DFT results

DFT-PBEsol run on TiVSi2 in Pmmm finished: volumetric mass density = 4.817 g cm⁻³, mean NN distance = 2.535 Å, a-axis lattice constant = 3.406 Å, b-axis lattice constant = 3.756 Å, c lattice constant = 4.176 Å, average distance from the V site to its 12 nearest neighbors = 2.679 Å
DFT-PBEsol run on HgPbSe2 in P3m1 finished: volumetric mass density = 7.036 g cm⁻³, mean NN distance = 2.723 Å, a-axis lattice constant = 4.348 Å, c lattice constant = 8.154 Å, average distance from the Pb site to its 4 nearest neighbors = 2.953 Å
DFT-PBEsol run on Ni2NBr in P3m1 finished: volumetric mass density = 6.366 g cm⁻³, mean NN distance = 1.960 Å, a-axis lattice constant = 3.237 Å, c lattice constant = 6.073 Å, average distance from the Ni site to its first coordination shell = 1.839 Å
DFT-PBEsol run on HfW3O8 in P2/m finished: volumetric mass density = 10.39 g cm⁻³, mean NN distance = 1.984 Å, a-axis lattice constant = 4.940 Å, b-axis lattice constant = 2.823 Å, c lattice constant = 9.837 Å, angle β between the conventional lattice vectors a and c = 90.89 degrees